{"compound": "NbMnPt2Sn2", "space_group": "I-42d", "method": "DFT-PBE", "ρ_calc [g/cc]": 10.44, "energy relative to competing phases [meV per atom]": 33, "cohesive energy of the solid [eV atom⁻¹]": 5.13, "density of states at the Fermi level [per eV per atom]": 0.32}
{"compound": "Cs₃FeSe₂I₂", "space_group": "Immm", "method": "r²SCAN+rVV10", "ρ_calc [g/cc]": 4.13, "energy relative to competing phases [meV per atom]": 26, "cohesive energy of the solid [eV atom⁻¹]": 3.31}
{"compound": "Li₆SrON₂", "space_group": "R3̄m", "method": "DFT-r2SCAN", "ρ_calc [g/cc]": 2.81, "energy relative to competing phases [meV per atom]": 46, "cohesive energy of the solid [eV atom⁻¹]": 3.29}
{"compound": "RbTl₄F₅", "space_group": "I4/m", "method": "r²SCAN+rVV10", "ρ_calc [g/cc]": 7.82, "energy relative to competing phases [meV per atom]": 48, "cohesive energy of the solid [eV atom⁻¹]": 3.49}
{"compound": "MgGeTeO6", "space_group": "P312", "method": "DFT-PBEsol", "ρ_calc [g/cc]": 5.42}
{"compound": "YNiBC", "space_group": "P4/nmm", "method": "DFT-PBE", "ρ_calc [g/cc]": 5.82, "energy relative to competing phases [meV per atom]": -25, "cohesive energy of the solid [eV atom⁻¹]": 6.29, "density of states at the Fermi level [per eV per atom]": 0.19}
{"compound": "Ti₄VGaTe₂", "space_group": "I4/mcm", "method": "DFT-r2SCAN", "ρ_calc [g/cc]": 6.89, "energy relative to competing phases [meV per atom]": 63, "cohesive energy of the solid [eV atom⁻¹]": 4.38, "density of states at the Fermi level [per eV per atom]": 0.89}
{"compound": "RbCuNpS3", "space_group": "Cmcm", "method": "DFT-r2SCAN", "ρ_calc [g/cc]": 5.33, "cohesive energy of the solid [eV atom⁻¹]": 4.53}
{"compound": "Sr₂Sb₂C₆Se₅", "space_group": "R3̄m", "method": "r²SCAN+rVV10", "ρ_calc [g/cc]": 4.55, "cohesive energy of the solid [eV atom⁻¹]": 5.30, "density of states at the Fermi level [per eV per atom]": 0.019}
{"compound": "Gd₂IrGe", "space_group": "Amm2", "method": "DFT-r2SCAN", "ρ_calc [g/cc]": 10.58, "energy relative to competing phases [meV per atom]": 10, "cohesive energy of the solid [eV atom⁻¹]": 5.63, "density of states at the Fermi level [per eV per atom]": 0.59}
{"compound": "Ba₂Pd₄GaSn", "space_group": "P2/m", "method": "r²SCAN+rVV10", "ρ_calc [g/cc]": 7.58, "cohesive energy of the solid [eV atom⁻¹]": 4.30, "density of states at the Fermi level [per eV per atom]": 0.523}
{"compound": "Cs₃MnO₂(SeO₃)", "space_group": "P1̄", "method": "PBE+U", "ρ_calc [g/cc]": 4.05}